- AgCu(112̄0) slab (space group P3m1), t_film = 6.9 Å: PBEsol calculated band gap 0.00 eV
- HfSn₂S₅Se (space group Cm): HSE06@PBE calculated band gap 1.33 eV
- ordered RuP₀.₅As₀.₅(010) slab (space group Pmc2₁), t_film = 19.5 Å: PBEsol calculated band gap 0.00 eV
- Sr, (10-10) film, about 11 Å thick: HSE06 calculated band gap 0.00 eV